| Crystal | System | Theory | Remark | Result |
|---|---|---|---|---|
| GaSb/InAsSb (Sb fraction 0.4375) heterojunction on InAs(110) | - | HSE06 + spin-orbit coupling | - | conduction-band offset (second layer minus the first layer) -0.648 eV; valence-band offset (first layer minus the second layer) 0.115 eV; calculated E_g(first layer) 0.619 eV; calculated E_g(second layer) 0.086 eV |
| AlInN2 (100) [wurtzite (11-20)] on La2O2S (01-11) | - | r²SCAN+rVV10 | - | ideal work of separation 1.59 J/m²; shortest interfacial contact distance 1.81 Å; interface dipole 1.51 eV |
| V2AlC contact to InGaP2 (110) | - | r²SCAN | - | interfacial energy γ 0.61 J/m² |
| In2Se3-tet/GeS vdW heterojunction | - | HSE06 with r²SCAN's spin-orbit shift | - | calculated E_g(bottom layer) 2.380 eV; calculated E_g(top layer) 1.504 eV |
| BaCu2S2 (100) on a Mg2NF (100) substrate | - | r²SCAN+rVV10 with HSE06 band edges | - | valence-band offset (film minus the substrate) 1.04 eV; conduction-band offset (film minus the substrate) -0.60 eV |
| Sb_Si at the A-type CoSi2/Si(111) interface | areal density 1.95 × 10¹⁴ cm⁻² | r²SCAN | an idealized interface; this method failed its lab check | electron Schottky barrier height 0.14 eV; SBH for holes 0.63 eV |
| Bi (0001)/lithium niobate-structured LiTaO3 (11−20) interface | - | r²SCAN+rVV10 | - | interfacial separation 2.31 Å |
| Fm-3m LaSb(100) on F-43m BN(110) | - | r²SCAN+rVV10 | this method failed a lab check: work of separation | ideal work of separation 0.51 J/m² |